Calculated properties

* hafnium zirconate (Pc), Y_Hf–C_O center, polar orthorhombic phase, Hf and Zr in alternate (001) planes, charge 0, spin 1/2, on the O site with 2 Hf and 2 Zr at a mean 2.19 Å, about C1 symmetry, nucleus: Zr with 7 O at 1.99 to 2.28 Å, 4.54 Å from the atom with the most spin: PBEsol on HSE06 geometries (remark: this charge is never the stable one) spin-up minus spin-down electron count in the atom's Voronoi cell 0.006 electrons
* fluorinated monoclinic HfO2(-111), with 18.3 F per nm², Mo atom (bonded to O and 4 Cl, and to F of the surface) of intact adsorbed MoOCl4, coverage 0.76 per nm²: r²SCAN ΔSCF on r²SCAN+rVV10 geometries (remark: not checked against measurements; the surface is metastable, as it has a lower form; less sure for a transition metal in a compound) E_B(Mo 3d5/2) − E_B(Mo 3d5/2 of gaseous MoOCl4, site bonded to O and 4 Cl) -0.96 eV, initial-state contribution to the Mo 3d5/2 XPS shift relative to Mo bonded to O and 4 Cl in the isolated MoOCl4 molecule -0.11 eV, core-hole screening (final-state) term of the Mo 3d5/2 shift relative to Mo bonded to O and 4 Cl in gaseous MoOCl4 -0.85 eV
* reaction Rh(EtCp)(chd)* → Rh(EtCp)* + chd* on Rh(211) precovered with 1.1 (EtCp) per nm², 1.78 nm² cell, chd: 1,3-cyclohexadiene: harmonic transition-state theory on RPBE//rev-vdW-DF2 (remark: DFT didn't follow the whole path; may be too fast, as any rise to the separated fragments isn't counted) log10 of the reactive sticking coefficient at 300 °C, neglecting site blocking by the layer -6.8
* clean (110) surface of molybdenum, surface Mo atom (bonded to H and 10 Mo; level with the adsorbate-free surface's top heavy atom) beside intact adsorbed Hf(OtBu)4, coverage 0.65 × 10¹⁴ cm⁻²: PBEsol ΔSCF on r²SCAN+rVV10 geometries (remark: its lab check passed, but had no case like this) binding energy of the Mo 3d5/2 photoemission line (zero at the Fermi level, calibrated using one measured line) 227.66 eV, Mo 3d5/2 chemical shift referenced to the substrate's own Mo 3d5/2 line -0.23 eV
* bare, unpassivated (110) NiAl, F atom (bonded to 2 Al of the surface) of reacted ClF3 (split into Cl (on Al and Ni) and 3 × F (on Al)), coverage 1.08 × 10¹⁴ cm⁻²: PBEsol ΔSCF on r²SCAN+rVV10 geometries (remark: not checked against measurements; other products may be lower) ΔE_B(F 1s) + Φ(adsorbate-free surface), relative to the average over 3 F bonded to Cl in gaseous ClF3 -3.02 eV
* the reactant complex of the gas-phase protolysis PtF6 + N2H4 → Pt(NH2NH)F5 + HF, triplet: ωB97M-V//ωB97X-D3(BJ) (remark: not checked against measurements; strong spin-orbit coupling is left out) ΔH(298 K) relative to separated reactants -352.7 kJ mol⁻¹
* polar orthorhombic (Pca21) ZrO2 with Al on 6.25% of the cation sites and H on 3.12% of the anion sites, stress-free, one quasi-random Zr30Al2O62H2 cell: r²SCAN+rVV10 (remark: not checked against measurements) bulk modulus (Voigt–Reuss–Hill average) 200 GPa, arithmetic mean of the Voigt and Reuss shear moduli 100 GPa
* gaseous NbCl4(NCO), name: tetrachloro(isocyanato)niobium: G0W0@ωB97X-D3(BJ)//ωB97X-D3(BJ) (remark: not checked against measurements) binding energy of occupied level 13 counted down from the HOMO, degenerate levels counted once 25.5 eV, binding energy of occupied level 14 counted down from the HOMO, degenerate levels counted once 28.9 eV, binding energy of occupied level 15 counted down from the HOMO, degenerate levels counted once 34.5 eV
* gas-phase ligand exchange Cu(P(CH3)3)(acac) + Zn(C2H5)2 → Cu(P(CH3)3)(C2H5) + Zn(C2H5)(acac), acac: acetylacetonate: transition-state theory with Eckart tunneling on ωB97M-V//ωB97X-D3(BJ) (remark: not checked against measurements; a lower saddle may exist; overstated, as the saddle lies below the reactants; another path may be far faster) log10 P_rxn (per collision, T = 100 °C, high-pressure limit) -4.0, log10 P_rxn (per collision, T = 200 °C, high-pressure limit) -4.8, log10 P_rxn (per collision, T = 300 °C, high-pressure limit) -5.3, log10 P_rxn (per collision, T = 400 °C, high-pressure limit) -5.6
* single zinc adatom at an A-type step, with its square microfacet, on Cu(111): RPBE (remark: the same calculation in r2SCAN+rVV10 missed its lab check on metal adatoms) adsorption energy of the adatom attached to the step from the lower terrace, free-atom reference (negative = bound) -1.086 eV
* aluminium nitride, V_N–Hf_Al center, lowest-energy structure taken separately for each charge: DD-r²SCAN (remark: not checked against measurements) minimum principal component of the elastic dipole tensor, charge state +1, Fermi level at the valence band maximum (positive for expansion) 3.2 eV, intermediate principal double-force moment of the defect (elastic dipole, positive = expansive), charge +1, Fermi level at the top of the valence band 8.7 eV, most positive principal value of the elastic dipole tensor for charge state +1, Fermi level pinned at the VBM (positive for an expansive defect) 10.4 eV
* one Br atom on free-standing graphene with a four-atom hole (one C and its three neighbours) whose 6 rim atoms each carry one H, permeation TS: HSE06-D3(BJ) on r²SCAN+rVV10 geometries magnetic moment from the integrated net spin density 1 μ_B
* Ir(Me-amd)(CO)2 adsorbed on Ir(111) precovered with 5.0 C2H5 per nm², 1.61 nm² cell, Me-amd: N,N'-dimethylacetamidinate: rev-vdW-DF2 shortest bond between an Ir atom of the adsorbate and an Ir atom of the surface 2.65 angstrom, nearest-neighbour C_ads–Ir_surf distance 1.93 angstrom, d_max(Ir-N) within the adsorbate 2.11 angstrom, d_max(C-N) within the adsorbate 1.45 angstrom, r(C–C) within the adsorbate 1.49 angstrom, d_max(Ir-C) within the adsorbate 2.05 angstrom
* isolated Au adatom on Al(111) under 1.5% biaxial compressive strain: transition-state theory on PBEsol with r²SCAN+rVV10's prefactor (remark: not checked against measurements; only a scale, as the barrier is under 3 kT) hopping rate per path in the easiest direction at 100 °C 7.2e+10 s⁻¹, hopping rate per path in the easiest direction at 250 °C 1.7e+11 s⁻¹, hopping rate per path in the easiest direction at 400 °C 2.7e+11 s⁻¹
* H-decorated P_C near the interface of SiO2 on 4H-SiC(11-20), interface 1, depth 2.1 Å on the 4H-SiC side: TASK (remark: one site in one model; one charge is only metastable; the same calculation in HSE06 missed its lab check) 0/-1 trap level above the valence band edge of 4H-SiC 3.84 eV, 0/-2 trap level above the valence band edge of 4H-SiC 3.19 eV
* interstitial O near the interface of monoclinic HfO2(001) on amorphous SiO2, 5.1 Å into the monoclinic HfO2 from interface 2, bonded to 3 Hf + 1 O at charge +2, bonded to 3 Hf at charge -2: HISS (remark: one site in one model; a metastable level in HSE06; not converged with the cell's size; the same calculation in HSE06 missed its lab check) (+2/+1) charge transition level above the VBM of monoclinic HfO2 1.87 eV
* W(NH2)3F3 + NH3 → W(NH2)4F2 + HF (gas-phase protonolysis): PBE0-D3(BJ)//ωB97X-D3(BJ) (remark: the same calculation in ωB97M-V missed its lab check on transition metals' reaction enthalpies) ΔH of reaction at 298 K 84.0 kJ mol⁻¹
* bare m-ZrO2(001) + 11.2 HBr(ads)/nm² in a rearranged geometry, 1.07 nm^2 surface supercell: rev-vdW-DF2//r²SCAN+rVV10 (remark: a rebuilt layer, which a real surface needn't reach) change in vacuum level on surface modification, aligned to the potential in the slab interior 0.80 eV
* reconstructed clean β-Si3N4(0001) surface after adsorption of 4.0 Cl/nm², 1.50 nm^2 surface supercell: r²SCAN+rVV10 (remark: a rebuilt layer, which a real surface needn't reach) mean Bader charge before modification of surface Si bonded to 1 Cl of the added atoms 3.11 e, final-state mean Bader charge of surface silicon bonded to 1 added Cl 3.16 e, starting mean length of the surviving Si–N back bonds at surface Si to which 1 added Cl will be bonded 1.722 angstrom, average length of the unbroken Si–N back bonds after surface modification, for surface Si atoms with 1 added Cl attached 1.723 angstrom
* 4H-carborundum, pair made of a vanadium-on-Si substitution and a Sc-on-Si substitution, 4H polytype, charge +1, spin 1/2, on the quasi-cubic site of Si and the quasi-cubic site of Si, about C1 symmetry, nucleus: Si with 4 C at 1.86 to 1.88 Å, 1.86 Å from the atom with the most spin, mean of 2 alike: HSE (remark: the isotropic part lacks core polarization) smallest-magnitude principal value of the ²⁹Si hyperfine tensor 27.4 MHz, middle principal silicon-29 HFC value by magnitude 28.6 MHz, largest-magnitude principal value of the ²⁹Si hyperfine tensor 29.8 MHz
* Si–N bond cleavage in SiF3-NHBH2 (a cluster model of SiBN) by H3PO4 in aqueous solution, microsolvated by 3 extra waters, 1 mol/L etchant, associative route: ωB97M-V/SMD//B3LYP-D4 (remark: this method missed its lab check; in ωB97M-V/SMD it lies below a neighboring minimum, so is no barrier from that side) Gibbs free energy change from the isolated reactants to transition state 3 (silicon–nitrogen bond scission) at 25 °C 29.7 kJ mol⁻¹
* tetragonal strontium titanium trioxide (I4/mcm), point defect Rh_Ti, charge 0, spin 1/2, about C1 symmetry, nucleus: Rh with 6 O at 1.93 to 2.01 Å, part of the defect and with the most spin: HSE (remark: transition-metal guests' couplings missed their lab check; some of the distortion may be the host's own; the orbital term is left out, and may be large) isotropic ¹⁰³Rh hyperfine coupling a 41.5 MHz, anisotropic ¹⁰³Rh hyperfine constant b (A∥ = a + 2b) 23.7 MHz
* corundum (aluminum(III) oxide), N_O–Cl_O center, defect charge +1, electron spin 1/2, point symmetry ~C1: HSE integrated spin density summed over all Al sites 0.03 electrons, integrated spin density summed over all Cl sites 0.05 electrons, integrated spin density summed over all N sites 0.81 electrons, integrated spin density summed over all O sites 0.10 electrons
* Zn2SnO4 (P4122) with F on 3.12% of the O sites (1.5×10²¹ cm⁻³), periodic array of neutral dopants, site beside 3 Zn and 1 Sn, at the undoped r2SCAN lattice, site symmetry 1, no spin-orbit coupling: LAK on r²SCAN geometries (remark: the same calculation in HSE06 missed its lab check; another form is close in energy, and other methods may prefer it) calculated shift in bandgap energy from the undoped to the doped crystal (host-like band edges) -0.074 eV
* InGaZnO4 (amorphous, quench rate = 270 K/ps), Ga atom (bonded to 5 O; to 4 O without the defect; 3.98 Å from the defect) at an O vacancy with one H 3.5 Å away (charge -1; as H on metal; the missing O was bonded to 1 In and 3 Zn; the metals nearest to the vacant site are In at 1.6 Å, In at 1.8 Å, Zn at 2.0 Å, Zn at 3.6 Å and In at 3.9 Å): r²SCAN (remark: not checked against measurements; a learned potential made the glass; metals trap two of the electrons, and in HSE06 such forms are almost never as stable as charge +1; includes a lasting rearrangement of the glass; without the cell's charged background, about 0.2 eV higher per unit of positive charge; with the core hole its sign may differ) Ga 1s XPS binding energy shift (initial-state approximation) referenced to the mean of all Ga sites in the defect-free film 0.40 eV, initial-state Ga 1s core-level shift (CLS) from the same atom's binding energy in the pristine structure -0.28 eV
* HfO2 in the polar orthorhombic Pca2_1 structure with Sr replacing 3.12% of the cations and O vacancies on 1.56% (compensating) and 1.56% (uncompensated) of the O sites, mechanically free, single SQS configuration Hf31SrO62, uniform polarization flip, spacer layers turn polar and polar layers turn into spacers: HSE06 on r²SCAN+rVV10 geometries (remark: another path to the same state is lower) calculated electronic band gap (at the transition state) 2.4 eV
* Bi 5-mer on Si(111) with a complete CH3 termination of one CH3 on every top Si atom, before reaction with the surface: GGA-PBEsol (remark: the same calculation in r2SCAN+rVV10 missed its lab check) energy of the heaped or upright form relative to the flat-lying form -1.04 eV
* anatase (titanium(IV) oxide), N_O–N_O center, charge -1, spin 1/2, about C1 symmetry, nucleus: O with 3 Ti at 1.89 to 2.02 Å, 2.8 Å from the atom with the most spin: r²SCAN on HSE06 geometries (remark: this charge is never the stable one) ¹⁷O nuclear quadrupole coupling e²Qq/h -0.76 MHz, spin-up minus spin-down electron count in the atom's Voronoi cell 0.022 electrons
* cubic Y2O3 (Ia-3), Ca on Y's site, charge 0, spin 1/2, on the Y site with 6 O at a mean 2.28 Å, about C1 symmetry, nucleus: O with 3 Y at 2.30 to 2.53 Å and 1 Ca at 2.52 Å, with the most spin: DD-PBE0 on HSE06 geometries (remark: a lower, rearranged state exists) a_iso(¹⁷O) -36.8 MHz, A_dip(¹⁷O) (A∥ = A_iso + 2A_dip) -118 MHz, ¹⁷O nuclear quadrupole coupling e²Qq/h -15.3 MHz, spin-up minus spin-down electron count in the atom's Voronoi cell 0.815 electrons
* In-Zn-O in the amorphous phase (In:Zn at. ratio 1:1), O atom (bonded to 3 In and 1 Zn; 3.67 Å from the defect) at an O vacancy (charge +2; the missing O was bonded to 2 In and 2 Zn; nearest metals Zn at 2.4 Å, In at 2.5 Å, Zn at 2.7 Å, In at 2.8 Å and Zn at 2.9 Å): HSE06 on r²SCAN geometries (remark: such values missed their lab check; a learned potential made the glass) C_Q (e²qQ/h) of ¹⁷O -2.35 MHz
* ligand redistribution Sn(CH3)4(g) + SiH2Cl2(g) → Sn(CH3)3Cl(g) + SiH2ClCH3(g): ωB97X-D3(BJ) activation entropy ΔS‡ at 298 K and 1 bar for the singlet pathway from isolated reactants -183.8 J/(mol K), ZPE(TS) − ΣZPE(isolated reactants) for the singlet path 9.5 kJ mol⁻¹
* the (0001) twin boundary in WC-type TaN, pulled along its normal at 0 K with the lateral lattice held, 16-site bicrystal 2.9 Å across at its narrowest with boundaries 11 Å apart, 520 eV cutoff: r²SCAN (remark: not checked against measurements; usually a few % past an instability) peak normal stress σ_max in an ab initio tensile test 83.6 GPa